DFT results

| crystal | symmetry | case | theory | remark | result |
|---|---|---|---|---|---|
| third intermediate in the aqueous cleavage of the Si-N bond of Si(CH3)(NH2)2-NHSiH3 (a cluster model of SiCN) by water (helped by NH3) | - | 3 further explicit waters, etchant at 1 mol/L, associative path; at this point: adduct | B3LYP-D4/C-PCM | - | Si-N distance (bond to the leaving group) 2.008 Å; Si-O distance (new bond) 1.666 Å; angle between the new bond and the bond to the leaving group 85 degrees |
| Ta30Si45C25 with an amorphous structure | - | melt-quench model, fixed atomic positions | r²SCAN + Kubo-Greenwood on PBEsol geometries | this method missed its lab check on glasses; glasses richer in Si come out far too low; some light atoms bonded to each other; not fully relaxed; a learned potential made the glass | residual resistivity 208 μΩ cm |
| cubic titanium mononitride | Fm-3m | Sc impurity, chemical potentials bounded by the elemental phases or spontaneous vacancy formation, competing compounds not considered | optB86b-vdW on r²SCAN geometries | the same calculation in r2SCAN missed its lab check | equilibrium activation energy of diffusion by Ti vacancies, from its most stable site (Ti-rich) 6.37 eV; equilibrium activation energy of diffusion by Ti vacancies, from its most stable site (N-rich) 3.86 eV |
| BeTe | F-43m | in tension along [110], other stresses relaxed | GGA-PBEsol | - | true tensile stress (at 30% tensile strain) 12.1 GPa; true tensile stress (at 32.5% tensile strain) 11.9 GPa; true tensile stress (at 35% tensile strain) 11.7 GPa |
| bare Ir(111) | - | band of the Ir-C stretch of CH3 bonded to Ir (one mode per cell) at the reacting site before the step Me* → CH2* + H* (earlier: Me is adsorbed alone), 1.0 nm² cell | rev-vdW-DF2 | - | mean length of the stretching bonds 2.127 Å |
| clean monoclinic ZrO2(-111) surface | - | surface Zr atom (bonded to 6 O, and to Cl of the adsorbate; 1.3 Å below the adsorbate-free surface's top heavy atom; one of 4 alike) beside reacted PCl3 (split into Cl2P (on O and Zr) and Cl (on Zr)), at a coverage of 0.75/nm² | PBEsol ΔSCF on r²SCAN+rVV10 geometries | its lab check passed, but had no case like this; other products may be lower; less sure for a transition metal in a compound | core-level Zr 3d5/2 binding-energy shift (relative to the substrate's own line) 0.07 eV |
| isolated slab with 6 metal-atom layers built from bulk ferroelectric Pca21 Hf0.5Zr0.5O2 in the (001) orientation | - | spontaneous polarization along c, Hf/Zr/Hf/Zr plane sequence, 1 OH⁻/26 Å² added to the + face, 1 H⁺/26 Å² to the − face | r²SCAN+rVV10 | not checked against measurements; rough, as the bare film leaves this phase | energy change from the bare film (per pair of charges put on the faces, taking up H2O, negative if favorable) -1.014 eV |
| amorphous form of In2O3 | - | O atom (bonded to 4 In; 2.26 Å from the defect) at interstitial H (charge -1; as a hydroxyl; nearest metals In at 2.6 Å, In at 2.7 Å, In at 2.7 Å, In at 2.9 Å and In at 2.9 Å) | HSE06 on r²SCAN geometries | such values missed their lab check; a learned potential made the glass; metals trap two of the electrons, and in HSE06 such forms are almost never as stable as charge +1; includes a lasting rearrangement of the glass; the sign means little, as η is near 1 | quadrupole coupling C_Q of ¹⁷O -1.97 MHz |